DFT results

## rhombohedral V2MoNiSi2 (R3m)
PET-OMat-S (machine-learned potential) results
bulk modulus: 160 GPa

## trigonal Zn3HgSeSTe2 (P3m1)
MACE-MPA-0 (machine-learned potential) results
bulk modulus: 43 GPa

## cubic gold (Fm-3m)
rev-vdW-DF2 results
bulk modulus: 160 GPa
expt.: bulk modulus = 173 GPa (fcc, 293 K, adiabatic, from elastic moduli)

## monoclinic Mn2Rh2SbBi3 (Pm)
MACE-MPA-0 (machine-learned potential) results
bulk modulus: 76 GPa

## rutile stannic oxide, started as Pnnm
GGA-PBE results
bulk modulus: 172 GPa
expt.: bulk modulus = 212.3 GPa (cassiterite (rutile structure), 298 K, adiabatic)

## monoclinic IrNi3Si4 (Pm)
SevenNet-0 (machine-learned potential) results
bulk modulus: 175 GPa

## trigonal Ni7Ge2Si2 (P3m1)
SevenNet-l3i5 (machine-learned potential) results
bulk modulus: 179 GPa

## hexagonal diamond elemental tin
PET-OMat-S (machine-learned potential) results
bulk modulus: 37 GPa
expt.: Sn (I41/amd): bulk modulus = 58.2 GPa (cast)

## rhombohedral cadmium zirconate (R3c)
vdW-DF2 results
bulk modulus: 144 GPa

## SnSiGe2 (P-4m2)
GGA-PBEsol results
bulk modulus: 64 GPa

## cubic indium(III) arsenide (Pa-3)
r2SCAN+rVV10 results
bulk modulus: 59 GPa
expt.: InAs (cubic, F-43m): bulk modulus = 58 GPa

## cubic CdAs (Fm-3m)
GGA-PBE results
bulk modulus: 61 GPa